Simulation summary

| formula | space group | system | theory | remark | result |
|---|---|---|---|---|---|
| La6NiSn2 (111) | Fm-3m | 11.7 Å film | r2SCAN+rVV10 | - | WF 2.82 eV |
| Mg4Au2Sn | R-3m | Pb substituting for Sn, 1 in 4 | DFT (r2SCAN) | - | cell parameter a 4.642 Å; c-axis lattice parameter 23.65 Å; avg. dopant–NN distance (14 neighbors) 3.201 Å; relative change in volume per atom 0.782 % |
| CrRh2Ni5 | Pbam | - | vdW-DF-cx | - | near-Fermi-level density of states (DOS, window half-width ≈ 0.4 eV) 1.512 states/eV per atom |
| DyRh2Si2 | I4/mmm | - | DFT (PBEsol) | - | net spin moment 0.96 μB/atom |
| BaAu2SiS3Se | P1 | - | hybrid DFT (HSE06) | doubtful: it includes the strain energy of another functional's geometry | ΔEf -0.93 eV per atom |
| KCO2H (010) | Cmcm | 10.2 Å film | DFT (r2SCAN) | - | surface energy σ 0.32 J/m² |
| Li2MoOF5 | Cm | neutral F vacancy (site 2 of 3), 27-atom cell | DFT (PBEsol) | doubtful: differences from other cells or methods may come from unequal k-meshes, smearings or other settings | highest spin moment of any atom 0.864 Bohr magnetons |
| Co3PtNi2 | I41/amd | - | DFT (r2SCAN) | - | volume per atom 11.6 Å³/atom |
| ZrMoSe4 | Cm | - | HSE03 | - | computed E_gap 0.33 eV |
| barium telluride | Pm-3m | neutral Te self-interstitial, 32-atom cell, Ba-rich | DFT (r2SCAN) | - | energy of formation 4.77 eV |
| Ir3RhAl4 (100) | I4/mmm | 10.6 Å film | r2SCAN+SOC | - | computed E_gap 0.00 eV |
| Sc8Sn2Se3S3 | C2/m | - | DFT (r2SCAN) | - | mean interatomic distance between selenium and its 6 nearest neighbouring atoms 2.731 Å; mean interatomic distance between sulfur and its 6 nearest neighbouring atoms 2.714 Å |
| MgYbGa4 (11-20) | P-6m2 | 6.5 Å film | DFT (PBEsol) | - | near-Fermi-level density of states (DOS, window half-width ≈ 0.2 eV) 0.768 states/eV per atom |
| CuNi2GeO6 | R3 | - | DFT (PBEsol) | doubtful | volume per atom 9.3 Å³/atom |
| Bi3SbSeTe5 | Pm | - | r2SCAN+D3(BJ) | - | mean interatomic distance between antimony and its 6 nearest neighbouring atoms 3.048 Å; mean interatomic distance between bismuth and its 6 nearest neighbouring atoms 3.112 Å |
| Sr4YSe5 | I4/m | neutral Sr monovacancy, 30-atom cell | mBEEF | - | near-Fermi-level density of states (DOS, window half-width ≈ 0.4 eV) 0.192 states/eV per atom |
| CoNi7 | P-6m2 | neutral Co antisite on the Ni site (site 3 of 3), 24-atom cell | DFT (PBEsol) | - | near-Fermi-level density of states (DOS, window half-width ≈ 0.4 eV) 1.436 states/eV per atom; near-EF spin polarization -70.96 %; total spin moment ms of the cell 19.98 Bohr magnetons; highest spin moment of any atom 1.791 Bohr magnetons |
| Sc2ZnAl3 | P6_3/mmc | - | MACE-MPA-0 (machine-learned potential) | - | ΔEf -0.46 eV per atom |
| VCr2Pt8 (001) | Immm | 5.8 Å film | DFT (PBEsol) | - | net spin moment 0.58 μB/atom |
| BaSrNCl | R3m | K incorporated on the Sr sublattice, 1 in 7 | TASK | - | total spin moment ms of the cell 0.994 Bohr magnetons; highest spin moment of any atom 0.203 Bohr magnetons |
| Sc4Ir2Rh (10-11) | R-3m | 7.6 Å film | hybrid DFT (HSE06) | - | near-Fermi-level density of states (DOS, window half-width ≈ 0.2 eV) 0.522 states/eV per atom |
| Ta3Mo5 | I4mm | neutral Mo monovacancy (site 4 of 4), 32-atom cell | MGGAC | - | near-Fermi-level density of states (DOS, window half-width ≈ 0.4 eV) 0.645 states/eV per atom |
| In2Ga2P3As | P1 | Sn incorporated on the Ga sublattice (site 3 of 4), 1 in 8 | DFT (r2SCAN) | - | computed HOMO-LUMO energy gap ΔEHL 0.000 eV |
| ScAlN2 (11-20) | P3m1 | 6.6 Å film | DFT (r2SCAN) | - | conduction band minimum below the vacuum level 1.91 eV |
| squaric acid (C2HO2) | - | N incorporated on the O sublattice (site 4 of 4), 1 in 16 | rev-vdW-DF2 | doubtful: the moment doesn't fit the electron count, so bands are partly filled on this k-mesh | total spin moment ms of the cell 0.846 Bohr magnetons; highest spin moment of any atom 0.162 Bohr magnetons |
| TiTa2W2Mo4 (001) | C2/m | 13.4 Å film | r2SCAN+SOC | - | WF 4.68 eV |
| MoCoP | Pnma | neutral Mo monovacancy, 24-atom cell, from the pure elements | DFT (r2SCAN) | - | energy of formation 0.88 eV |
| Sc2Ni2Si | Immm | (100) surface, 5.8 Å film | DFT (r2SCAN) | - | near-Fermi-level density of states (DOS, window half-width ≈ 0.2 eV) 0.747 states/eV per atom |
| AuZn2Ga | - | film, in (110) orientation,, about 7 Å thick, with Hf for the outermost Au | DFT (PBEsol) | - | near-Fermi-level density of states (DOS, window half-width ≈ 0.2 eV) 0.525 states/eV per atom |
| PbB2O3F2 | P31m | - | DFT (PBEsol) | - | orientationally averaged effective hole mass (harmonic average) 1.734 m_e |
| In3Ga2Al3As8 | Cm | neutral As antisite on the Al site (site 2 of 3), 48-atom cell, from the pure elements | DFT (LDA) | doubtful: it includes the strain energy of another functional's geometry | energy of formation 1.97 eV |
| SrMgBiI | R-3m | - | SevenNet-0+D3(BJ) (machine-learned potential) | - | single-crystal elastic constant C44 6.88 GPa; Poisson's ratio νH in the Hill approximation 0.303 |